clean β-Si$_3$N$_4$(0001) slab, Cl atom (bonded to Ta; Cl-Ta 2.30 Å) of intact adsorbed TaCl5, θ = 0.67 nm⁻²
functional: r2SCAN on r2SCAN+rVV10 geometries
remark: the surface is metastable, as it has a lower form; partly dissociated, with a bond stretched by over 18%; less sure, as electrons probably drifted into a level that the hole pulls down
Bader charge on Cl in the core-hole state, including the charge of the hole: 0.10 e
number of electrons gained by the adsorbate on core-hole formation from Bader analysis, which overestimates the charge transfer: 0.49

bare NiSi(010), in the setting Pnma, whose b is the shortest axis, Cl atom (bonded to In, and to Ni of the surface) of intact adsorbed InCl3, coverage 0.89 per nm²
functional: r2SCAN on r2SCAN+rVV10 geometries
remark: the thin slab distorts; the surface is metastable, as it has a lower form; partly dissociated, with a bond stretched by over 18%; at best metastable, as a reacted form is lower
Cl Bader charge (ground state): -0.57 e
Bader charge on Cl in the core-hole state, including the charge of the hole: -0.02 e
number of electrons gained by the adsorbate on core-hole formation from Bader analysis, which overestimates the charge transfer: 0.62

adsorbate-free Ir (111) facet, Cl atom (in Cl3Mo; bonded to Mo, and to Ir of the surface; one of 2 alike) of the adsorbed product of the step MoCl4* → MoCl3* + Cl* (earlier: MoCl5 dissociates at its bond to Cl), θ = 0.98 nm⁻²
functional: r2SCAN on r2SCAN+rVV10 geometries
remark: the product may have lower forms
Cl Bader charge (ground state): -0.41 e
Bader charge on Cl in the core-hole state, including the charge of the hole: 0.02 e
number of electrons gained by the adsorbate on core-hole formation from Bader analysis, which overestimates the charge transfer: 0.76
highest minus lowest initial-state Cl 2p3/2 core-level shift (CLS) among like atoms: 0.15 eV

clean C54-TiSi$_2$(001), Cl atom (bonded to Ti of the surface; one of 2 alike) of reacted SiCl2 (split into Si (on Si and Ti) and 2 × Cl (on Ti)), θ = 0.64 nm⁻²
functional: r2SCAN on r2SCAN+rVV10 geometries
remark: the thin slab distorts; the surface is metastable, as it has a lower form; other products may be lower
Cl Bader charge (ground state): -0.63 e
Bader charge on Cl in the core-hole state, including the charge of the hole: -0.01 e
number of electrons gained by the adsorbate on core-hole formation from Bader analysis, which overestimates the charge transfer: 0.44

bare Si(100) slab with p(2×2) dimer buckling, Cl atom (bonded to Mo) of intact adsorbed MoO2Cl2, θ = 0.85 nm⁻²
functional: r2SCAN on r2SCAN+rVV10 geometries
remark: at best metastable, as a reacted form is lower
Cl Bader charge (ground state): -0.47 e

adsorbate-free Ta (110) facet, Cl atom (in BCl2; bonded to B) of the adsorbed product of the step BCl3 → BCl2* + Cl*, θ = 0.81 nm⁻²
functional: r2SCAN on r2SCAN+rVV10 geometries
remark: the product may have lower forms
Cl Bader charge (ground state): -0.73 e
Bader charge on Cl in the core-hole state, including the charge of the hole: -0.07 e
number of electrons gained by the adsorbate on core-hole formation from Bader analysis, which overestimates the charge transfer: 0.72

adsorbate-free W (110) facet, Cl atom (bonded to Si, and to W of the surface) of intact adsorbed SiH2Cl2, θ = 0.88 nm⁻²
functional: r2SCAN on r2SCAN+rVV10 geometries
remark: at best metastable, as a reacted form is lower
Cl Bader charge (ground state): -0.71 e
Bader charge on Cl in the core-hole state, including the charge of the hole: -0.09 e
number of electrons gained by the adsorbate on core-hole formation from Bader analysis, which overestimates the charge transfer: 0.59

bare w-ZnO(10$\bar{1}$0), Cl atom (bonded to 2 Zn of the surface) of reacted BCl3 (split into BCl2 (on O and Zn) and Cl (on Zn)), θ = 0.75 nm⁻²
functional: r2SCAN on r2SCAN+rVV10 geometries
remark: other products may be lower
Cl Bader charge (ground state): -0.61 e
Bader charge on Cl in the core-hole state, including the charge of the hole: 0.06 e
number of electrons gained by the adsorbate on core-hole formation from Bader analysis, which overestimates the charge transfer: 0.30

added chlorine atom in amorphous Mo$_2$C, in one cell, at the highest saddle of the easiest endless path, with nearby atoms Mo 2.22, Mo 2.29, Mo 2.29, Mo 2.48, Mo 2.62 Å away
functional: DFT (r2SCAN)
remark: a learned potential made the glass
net Bader charge of the chlorine atom: -0.84 e
approximate partial volume of Cl: 20.1 Å^3
maximum host-atom displacement (Mo atom): 1.16 Å

bare anatase-phase TiO$_2$ (101) substrate, Cl atom (in Cl3Si; bonded to Si, and to Ti of the surface; one of 2 alike) of reacted SiCl4 (split into Cl3Si (on O and Ti) and Cl (on Ti)), θ = 0.86 nm⁻²
functional: r2SCAN on r2SCAN+rVV10 geometries
remark: other products may be lower
Cl Bader charge (ground state): -0.72 e
Bader charge on Cl in the core-hole state, including the charge of the hole: 0.01 e
number of electrons gained by the adsorbate on core-hole formation from Bader analysis, which overestimates the charge transfer: 0.17

hydroxylated hexagonal La2O3(0001), with 10.0 OH per nm², Cl atom (bonded to 3 La of the surface) of reacted Cl2 (split into 2 × Cl (on La)), coverage 0.83 per nm²
functional: r2SCAN on r2SCAN+rVV10 geometries
remark: one of several forms of this termination; the surface is metastable, as it has a lower form; other products may be lower
Cl Bader charge (ground state): -0.79 e

bare θ-TaN(0001), ending in Ta, Cl atom (in ClMo; bonded to Mo, and to 3 Ta of the surface) of reacted MoO2Cl2 (split into ClMo (on Ta), 2 × O (on Ta) and Cl (on Ta)), θ = 1.12 nm⁻²
functional: r2SCAN on r2SCAN+rVV10 geometries
remark: the surface is metastable, as it has a lower form; other products may be lower
Cl Bader charge (ground state): -0.71 e
Bader charge on Cl in the core-hole state, including the charge of the hole: -0.21 e
number of electrons gained by the adsorbate on core-hole formation from Bader analysis, which overestimates the charge transfer: 0.66